Within r2SCANh, Mg8Hg3GeS12 (space group P1) is found to have an energy of formation of -1.2 eV per atom.
YInO3 (space group P63cm) was studied in r2SCAN+rVV10, where its bulk modulus equals 162 GPa.
Nb2Ru (space group P-3m1) was studied in r²SCAN, where its shear modulus equals 95 GPa and its Young's modulus equals 249 GPa.
NaNb6Se8 (space group P-3) was studied in r²SCAN, where its energy of formation equals -1.0 eV per atom.